Calculations on monoclinic hafnium trisulfide (P2$_1$/m) with r2SCAN+rVV10 yield a magnetization M of 0.00 Bohr magnetons per atom.

With GGA-PBEsol, we obtain for orthorhombic VCoAs (Pnma) a magnetization M of 0.00 Bohr magnetons per atom.